First-principles data

r2SCAN+rVV10, against HSE06's band edges predicts that an aluminum interstitial defect in cinnabar (HgS) has a donor ionization energy ΔED from the conduction band edge of 0.45 eV, an acceptor energy level EA measured from the top of the valence band of 1.76 eV and a deepest defect transition level, from the nearer of the VBM and CBM of 0.87 eV. r2SCAN+rVV10, against HSE06's band edges predicts that interstitial N in Cu2HgSiTe2Se2 (space group C2) has a donor ionization energy ΔED from the conduction band edge of 0.78 eV, an acceptor energy level EA measured from the top of the valence band of 0.54 eV and a deepest defect transition level, from the nearer of the VBM and CBM of 0.30 eV.